First-principles data

When Ca3Cr2O5 (calcium chromium oxide) (Immm) is calculated with r2SCAN meta-GGA, the density is 4.06 g/cm³ and the cohesive energy is 5.45 eV/atom.
We ran r2SCAN meta-GGA on CuPSe4 (C2/c) and found that its density is 3.84 g/cm³, its energy above competing phases is 25 meV/atom and its cohesive energy is 3.00 eV/atom.